First-principles data

Calculations on interstitial Li complexed with an In atom occupying a Hf lattice site (Li<sub>i</sub>–In<sub>Hf</sub>) in monoclinic HfO<sub>2</sub> (charge -1, spin 1/2, about C1 symmetry, nucleus: O with 4 Hf at 2.12 to 2.28 Å, 2.14 Å from the atom with the most spin) with DD-PBE0 on HSE06 geometries (remark: this charge is never the stable one) yield an isotropic hyperfine parameter a for ¹⁷O of -0.72 MHz, a ¹⁷O anisotropic hfi parameter (A∥ − a)/2 of -6.83 MHz, an oxygen-17 quadrupole coupling constant (QCC) of -0.51 MHz and a spin-up minus spin-down electron count in the atom's Voronoi cell of 0.085 electrons.

With DD-PBE0 on HSE06 geometries, we obtain for a native O interstitial complexed with a Zr atom occupying an Y lattice site (O<sub>i</sub>–Zr<sub>Y</sub>) in cubic Y<sub>2</sub>O<sub>3</sub> (charge 0, spin 1/2, on the Y site with 6 O at a mean 2.28 Å, about C1 symmetry, nucleus: O with 1 O at 2.17 Å, 1 Zr at 2.20 Å and 3 Y at 2.27 to 2.48 Å, 2.17 Å from the atom with the most spin) (remark: this charge is never the stable one) an isotropic hyperfine parameter a for ¹⁷O of -71.6 MHz, a ¹⁷O anisotropic hfi parameter (A∥ − a)/2 of -55.4 MHz, an oxygen-17 quadrupole coupling constant (QCC) of -4.97 MHz and a spin-up minus spin-down electron count in the atom's Voronoi cell of 0.342 electrons.

With PBEsol on HSE06 geometries, we obtain for a Pt atom occupying a Hf lattice site (Pt<sub>Hf</sub>) in HfZrO<sub>4</sub> (hafnium zirconium oxide) (Pc) (polar orthorhombic phase, Hf and Zr in alternate (001) planes, charge -3, spin 1/2, about C1 symmetry, nucleus: O with 1 Pt at 2.00 Å, 2 Zr at 2.04 to 2.44 Å and 1 Hf at 2.20 Å, 2.0 Å from the atom with the most spin, mean of 2 alike) (remark: this charge is never the stable one) an isotropic hyperfine parameter a for ¹⁷O of -4.73 MHz, a ¹⁷O anisotropic hfi parameter (A∥ − a)/2 of -2.89 MHz, an oxygen-17 quadrupole coupling constant (QCC) of -4.56 MHz and a spin-up minus spin-down electron count in the atom's Voronoi cell of 0.022 electrons.

With DD-PBE0 on HSE06 geometries, we obtain for an Ir atom occupying a Zn lattice site (Ir<sub>Zn</sub>) in zincite (ZnO) (charge +1, spin 1, about Cs symmetry, nucleus: O with 4 Zn at 1.96 to 1.97 Å, 5.11 Å from the atom with the most spin, mean of 2 alike) an isotropic hyperfine parameter a for ¹⁷O of -2.70 MHz, a ¹⁷O anisotropic hfi parameter (A∥ − a)/2 of -0.46 MHz, an oxygen-17 quadrupole coupling constant (QCC) of -0.17 MHz and a spin-up minus spin-down electron count in the atom's Voronoi cell of 0.005 electrons.

Calculations on a Ni atom occupying an Al lattice site (Ni<sub>Al</sub>) in corundum (Al<sub>2</sub>O<sub>3</sub>) (charge 0, spin 1/2, about C1 symmetry, nucleus: O with 3 Al at 1.88 to 2.00 Å and 1 Ni at 1.89 Å, 1.89 Å from the atom with the most spin) with PBEsol on HSE06 geometries yield an isotropic hyperfine parameter a for ¹⁷O of -1.31 MHz, a ¹⁷O anisotropic hfi parameter (A∥ − a)/2 of 1.92 MHz, an oxygen-17 quadrupole coupling constant (QCC) of -4.88 MHz and a spin-up minus spin-down electron count in the atom's Voronoi cell of -0.020 electrons.

Calculations on a Na atom occupying a Mg lattice site complexed with a Na atom occupying a Mg lattice site (Na<sub>Mg</sub>–Na<sub>Mg</sub>) in MgO (magnesium oxide) (Fm-3m) (charge -1, spin 1/2, about C2v symmetry, nucleus: O with 4 Mg at 2.05 to 2.19 Å and 2 Na at 2.30 Å, with the most spin) with r2SCAN on HSE06 geometries (remark: HSE06, which gave the structure, may spread the hole too far; in a test radical the isotropic part was over 25% off the all-electron value) yield an isotropic hyperfine parameter a for ¹⁷O of -54.4 MHz and a ¹⁷O anisotropic hfi parameter (A∥ − a)/2 of -74.3 MHz.

With HSE06 hybrid DFT, we obtain for Ga on Si's site next to Ge on Si's site in alpha-quartz SiO2 (P3221) (charge +1, spin 1, about C1 symmetry, nucleus: O with 1 Si at 1.70 Å and 1 Ga at 1.90 Å, 2.84 Å from the atom with the most spin) an isotropic hyperfine parameter a for ¹⁷O of -24.5 MHz, a ¹⁷O anisotropic hfi parameter (A∥ − a)/2 of -60.0 MHz, an oxygen-17 quadrupole coupling constant (QCC) of -12.3 MHz, an electric field gradient asymmetry parameter of 0.68, a spin-up minus spin-down electron count in the atom's Voronoi cell of 0.792 electrons and a s contribution to the site's PAW-sphere spin magnetisation of 0.012 electrons.

Calculations on a Fe atom occupying a Ga lattice site complexed with a C atom occupying an O lattice site (Fe<sub>Ga</sub>–C<sub>O</sub>) in β-Ga<sub>2</sub>O<sub>3</sub> (C2/m) (charge +3, spin 2, on the Ga site with 6 O at a mean 2.00 Å and the O site with 3 Ga at a mean 1.87 Å, about Cs symmetry, nucleus: O with 3 Ga at 1.93 to 2.03 Å and 1 Fe at 1.97 Å, 1.97 Å from the atom with the most spin, mean of 2 alike) with PBEsol on HSE06 geometries yield an isotropic hyperfine parameter a for ¹⁷O of -7.80 MHz, a ¹⁷O anisotropic hfi parameter (A∥ − a)/2 of -2.07 MHz and a spin-up minus spin-down electron count in the atom's Voronoi cell of 0.107 electrons.

Calculations on a Ti atom occupying a Zr lattice site complexed with a Mg atom occupying a Zr lattice site (Ti<sub>Zr</sub>–Mg<sub>Zr</sub>) in m-ZrO<sub>2</sub> (charge -1, spin 1/2, about C1 symmetry, nucleus: O with 2 Zr at 2.01 to 2.04 Å and 1 Mg at 2.10 Å, 2.71 Å from the atom with the most spin) with HSE06 hybrid DFT (remark: this charge is never the stable one) yield an isotropic hyperfine parameter a for ¹⁷O of -6.85 MHz, a ¹⁷O anisotropic hfi parameter (A∥ − a)/2 of -6.75 MHz, an oxygen-17 quadrupole coupling constant (QCC) of 1.07 MHz, an electric field gradient asymmetry parameter of 0.15, a spin-up minus spin-down electron count in the atom's Voronoi cell of 0.037 electrons and a s contribution to the site's PAW-sphere spin magnetisation of 0.001 electrons.

Calculations on a vanadium atom occupying a Hf lattice site in zircon-type HfSiO<sub>4</sub> (charge 0, spin 1/2, about D2d symmetry, nucleus: O with 1 Si at 1.62 Å and 2 Hf at 2.12 to 2.26 Å, 4.04 Å from the atom with the most spin, mean of 8 alike) with HSE06 hybrid DFT yield an isotropic hyperfine parameter a for ¹⁷O of -0.24 MHz, a ¹⁷O anisotropic hfi parameter (A∥ − a)/2 of -0.24 MHz and a spin-up minus spin-down electron count in the atom's Voronoi cell of 0.001 electrons.

Calculations on a La atom occupying a Zr lattice site (La<sub>Zr</sub>) in zircon-type ZrSiO<sub>4</sub> (charge +1, spin 1, about C1 symmetry, nucleus: O with 1 Si at 1.68 Å, 1 Zr at 2.23 Å and 1 La at 2.60 Å, 5.15 Å from the atom with the most spin) with r2SCAN on HSE06 geometries (remark: the defect's images may have set the spin's place; in a test radical the isotropic part was over 25% off the all-electron value) yield an isotropic hyperfine parameter a for ¹⁷O of -33.0 MHz and a ¹⁷O anisotropic hfi parameter (A∥ − a)/2 of -32.4 MHz.

With HSE06 hybrid DFT, we obtain for O on N's site next to Si on Al's site in wurtzite AlN (P63mc) (charge +1, spin 1/2, about Cs symmetry, nucleus: O with 3 Al at 1.82 Å, part of the defect, 2.6 Å from the atom with the most spin) (remark: this charge is never the stable one) an isotropic hyperfine parameter a for ¹⁷O of -154 MHz, a ¹⁷O anisotropic hfi parameter (A∥ − a)/2 of -19.6 MHz, an oxygen-17 quadrupole coupling constant (QCC) of 3.11 MHz, an electric field gradient asymmetry parameter of 0.05, a spin-up minus spin-down electron count in the atom's Voronoi cell of 0.156 electrons and a s contribution to the site's PAW-sphere spin magnetisation of 0.017 electrons.